Q: What does DFT-PBEsol give for Mo1 N3 Nb2 (P6_3/mmc)?
A: The density of states within about 0.4 eV of the Fermi level is 0.367 states/eV per atom, the shear modulus (Hill average) is 184.1 GPa, the Young's modulus (Hill average) is 470.0 GPa, the elastic constant C11 is 623.8 GPa, the elastic constant C12 is 224.0 GPa and the elastic constant C13 is 203.0 GPa.

Q: What does PBEsol+SOC give for Co3 Ga2 Mn1 (P2/m)?
A: The density of states within about 0.4 eV of the Fermi level is 0.696 states/eV per atom, the largest spin moment on one atom is 2.988 μB and the largest orbital moment on one atom, in size is 0.019 μB.

Task: estimate the DFT-PBEsol result for Ag1 Au2 Cu2 (C2/c).
Answer: density of states within about 0.4 eV of the Fermi level 0.276 states/eV per atom, shear modulus (Hill average) 30.15 GPa, Young's modulus (Hill average) 85.05 GPa, highest zone-centre vibration of the computed cell 212.5 cm⁻¹, energy of mixing from Au4Ag and Cu4Ag in the Immm structure -22.66 meV/atom and Poisson's ratio (Hill average) 0.410

Q: What does DFT-PBEsol give for As1 La4 P3 Zn4 (Imm2)?
A: The density of states within about 0.4 eV of the Fermi level is 0.376 states/eV per atom, the shear modulus (Hill average) is 56.32 GPa, the Young's modulus (Hill average) is 139.3 GPa, the highest zone-centre vibration of the computed cell is 347.6 cm⁻¹, the energy of mixing from LaZnAs and LaZnP in the P63/mmc structure is 3.536 meV/atom and the Poisson's ratio (Hill average) is 0.237.